Calculated properties

| Crystal | Symmetry | Functional | Remark | Enthalpy of mixing ΔH_mix from the P-4m2 end members Zr2PdSb3 and Zr2PdBi3 [meV per atom] |
|---|---|---|---|---|
| Zr4Pd2Bi5Sb | Fmm2 | HSE06 hybrid DFT | doubtful: it includes the strain energy of another functional's geometry | 10.10 |